Calculated properties

With r2SCAN, we obtain for La2Te2HF (P-6m2) a heat of formation of -2.27 eV/atom. With LDA, we obtain for Pd4Fe3 (C2/m) (remark: doubtful: it includes the strain energy of another functional's geometry) a heat of formation of 0.07 eV/atom. Calculations on PdV3N (Pm-3m) with r2SCAN yield a heat of formation of -0.68 eV/atom. With PET-OMAD-S (machine-learned potential), we obtain for Zn2Mg2STe3 (R3m) a heat of formation of -0.63 eV/atom. With PBEsol, we obtain for Fe3GeN (Cmcm) (remark: doubtful) a heat of formation of -0.22 eV/atom. With PBEsol, we obtain for CuNi3 (Pmm2) a heat of formation of 0.05 eV/atom. With RPA@r²SCAN, we obtain for TiHfN2H2 (P4mm) a heat of formation of -0.74 eV/atom. Calculations on Sn2Ga3PdCa3 (P-62m) with r2SCAN yield a heat of formation of -0.63 eV/atom. With rev-vdW-DF2, we obtain for TiZr2S3Se3 (R3) a heat of formation of -1.45 eV/atom. Calculations on Al2Ni2AgCu (Amm2) with LDA (remark: doubtful: it includes the strain energy of another functional's geometry) yield a heat of formation of -0.31 eV/atom. With r²SCAN+rVV10, we obtain for Sn4VS4Se6 (P3m1) a heat of formation of -0.53 eV/atom. Calculations on Zn2V6N (P4/mmm) with SevenNet-0 (machine-learned potential) yield a heat of formation of -0.34 eV/atom. With PBEsol, we obtain for ZrNi7 (P-6m2) a heat of formation of -0.15 eV/atom. Calculations on Ge2HfSe2Te2 (C2/m) with r²SCAN+rVV10 yield a heat of formation of -0.45 eV/atom. With HSE06, we obtain for Pd4Ge (P-1) (remark: doubtful: it includes the strain energy of another functional's geometry) a heat of formation of -0.49 eV/atom. With SevenNet-0 (machine-learned potential), we obtain for NdLuO2 (R-3m) a heat of formation of -2.92 eV/atom. With optB86b-vdW, we obtain for SnSHCl (R3m) (remark: doubtful: it includes the strain energy of another functional's geometry) a heat of formation of -0.09 eV/atom. With PET-OMAD-S (machine-learned potential), we obtain for InAg (P4mm) (P4mm starting geometry) a heat of formation of 0.01 eV/atom. With r2SCAN, we obtain for Ni3PtBa2 (R-3m) a heat of formation of -0.12 eV/atom. Calculations on Ni5Mn (Cmmm) with LDA (remark: doubtful: it includes the strain energy of another functional's geometry) yield a heat of formation of 0.00 eV/atom. Calculations on Tl5Ag (P4/mmm) with PBEsol yield a heat of formation of 0.06 eV/atom. With SCAN+rVV10, we obtain for Mo2W3Ta2 (R-3m) a heat of formation of -0.13 eV/atom. Calculations on NbCr2InB4 (Pmmm) with N12 yield a heat of formation of -0.54 eV/atom. With MACE-MPA-0 (machine-learned potential), we obtain for GaY2CaO (P4/mmm) a heat of formation of -1.46 eV/atom.